LaRh3GaB (Cmcm) was studied in r²SCAN, where its Bader partial charge averaged over La sites equals 1.60 e, its Bader partial charge averaged over Rh sites equals -0.66 e, its Bader partial charge averaged over Ga sites equals 0.22 e and its Bader partial charge averaged over B sites equals 0.16 e. Within r²SCAN+rVV10, LiPaCl₆ (C2/m, monoclinic) is found to have a Bader partial charge averaged over Li sites of 0.92 e, a Bader partial charge averaged over Pa sites of 2.67 e and a Bader partial charge averaged over Cl sites of -0.60 e. Sr₃MgIr₈ (R3m, rhombohedral) was studied in r²SCAN, where its Bader partial charge averaged over Sr sites equals 1.32 e, its Bader partial charge averaged over Mg sites equals 1.65 e and its Bader partial charge averaged over Ir sites equals -0.70 e. Within r²SCAN+U, CoAu2InO6 (C2/c) is found to have a Bader partial charge averaged over Co sites of 1.53 e, a Bader partial charge averaged over Au sites of 1.22 e, a Bader partial charge averaged over In sites of 1.97 e and a Bader partial charge averaged over O sites of -0.99 e. Within r²SCAN, CuNpSe₂ (P2₁/c, monoclinic) is found to have a Bader partial charge averaged over Cu sites of 0.34 e, a Bader partial charge averaged over Np sites of 1.77 e and a Bader partial charge averaged over Se sites of -1.06 e. Pr₄O₄(AsO₄)Br (P4₂/m, tetragonal) was studied in r²SCAN, where its Bader partial charge averaged over Pr sites equals 2.21 e, its Bader partial charge averaged over As sites equals 2.81 e, its Bader partial charge averaged over O sites equals -1.36 e and its Bader partial charge averaged over Br sites equals -0.80 e. Within r²SCAN, RaY₂F₈ (C2/m, monoclinic) is found to have a Bader partial charge averaged over Ra sites of 1.79 e, a Bader partial charge averaged over Y sites of 2.41 e and a Bader partial charge averaged over F sites of -0.83 e. Within r²SCAN, Y₂Fe₂RhIr₂B₄ (Fmmm, orthorhombic) is found to have a Bader partial charge averaged over Y sites of 1.75 e, a Bader partial charge averaged over Fe sites of 0.23 e, a Bader partial charge averaged over Rh sites of -0.89 e, a Bader partial charge averaged over Ir sites of -1.06 e and a Bader partial charge averaged over B sites of -0.24 e. Within r²SCAN, Mg₂Ag₄Ga (P1, triclinic) is found to have a Bader partial charge averaged over Mg sites of 1.52 e, a Bader partial charge averaged over Ag sites of -0.73 e and a Bader partial charge averaged over Ga sites of -0.11 e. YCo₃Si₂ (Imma, orthorhombic) was studied in r²SCAN, where its Bader partial charge averaged over Y sites equals 1.71 e, its Bader partial charge averaged over Co sites equals -0.66 e and its Bader partial charge averaged over Si sites equals 0.13 e. Bi2O2(SO3) (P1) was studied in r²SCAN, where its Bader partial charge averaged over Bi sites equals 1.98 e, its Bader partial charge averaged over S sites equals 2.66 e and its Bader partial charge averaged over O sites equals -1.32 e. Within r²SCAN+rVV10, TlAg₂ICl₂ (P2₁/m, monoclinic) is found to have a Bader partial charge averaged over Tl sites of 0.74 e, a Bader partial charge averaged over Ag sites of 0.41 e, a Bader partial charge averaged over I sites of -0.28 e and a Bader partial charge averaged over Cl sites of -0.64 e. Within r²SCAN, RbMo₃Se₃ (P6₃/m, hexagonal) is found to have a Bader partial charge averaged over Rb sites of 0.83 e, a Bader partial charge averaged over Mo sites of 0.65 e and a Bader partial charge averaged over Se sites of -0.92 e. Within r²SCAN+rVV10, Nb₂MoTe₆ (C2/m, monoclinic) is found to have a Bader partial charge averaged over Nb sites of 1.22 e, a Bader partial charge averaged over Mo sites of 0.52 e and a Bader partial charge averaged over Te sites of -0.49 e. La(BH4)3 (Fm-3c) was studied in r²SCAN, where its Bader partial charge averaged over La sites equals 2.10 e, its Bader partial charge averaged over B sites equals 1.80 e and its Bader partial charge averaged over H sites equals -0.63 e. chromium oxide hydroxide (CrO(OH)) (Pmn2₁, orthorhombic) was studied in r²SCAN+U, where its Bader partial charge averaged over Cr sites equals 1.89 e, its Bader partial charge averaged over O sites equals -1.26 e and its Bader partial charge averaged over H sites equals 0.63 e. Cu₄AgAl₃ (Pmma, orthorhombic) was studied in r²SCAN, where its Bader partial charge averaged over Cu sites equals -0.83 e, its Bader partial charge averaged over Ag sites equals -0.55 e and its Bader partial charge averaged over Al sites equals 1.28 e. Within r²SCAN, Ni₂CoTe₄ (Imma, orthorhombic) is found to have a Bader partial charge averaged over Ni sites of 0.06 e, a Bader partial charge averaged over Co sites of 0.15 e and a Bader partial charge averaged over Te sites of -0.07 e. Y₅Sb₂P (Pnma, orthorhombic) was studied in r²SCAN+rVV10, where its Bader partial charge averaged over Y sites equals 1.31 e, its Bader partial charge averaged over Sb sites equals -2.10 e and its Bader partial charge averaged over P sites equals -2.37 e. Within r²SCAN, Ba3Pd7Au2 (R-3m) is found to have a Bader partial charge averaged over Ba sites of 1.24 e, a Bader partial charge averaged over Pd sites of -0.42 e and a Bader partial charge averaged over Au sites of -0.40 e. Within r²SCAN, K₂Tl₃NpO₆ (C2/m, monoclinic) is found to have a Bader partial charge averaged over K sites of 0.84 e, a Bader partial charge averaged over Tl sites of 0.68 e, a Bader partial charge averaged over Np sites of 2.85 e and a Bader partial charge averaged over O sites of -1.10 e. Mg₄Ag₃Au (R3̄m, rhombohedral) was studied in r²SCAN, where its Bader partial charge averaged over Mg sites equals 1.57 e, its Bader partial charge averaged over Ag sites equals -1.37 e and its Bader partial charge averaged over Au sites equals -2.17 e. Within r²SCAN, WRuAl (Cmcm, orthorhombic) is found to have a Bader partial charge averaged over W sites of -0.08 e, a Bader partial charge averaged over Ru sites of -1.86 e and a Bader partial charge averaged over Al sites of 1.94 e. Within r²SCAN, silver niobium oxide (AgNbO₃) (Cmcm, orthorhombic) is found to have a Bader partial charge averaged over Ag sites of 0.72 e, a Bader partial charge averaged over Nb sites of 2.91 e and a Bader partial charge averaged over O sites of -1.21 e.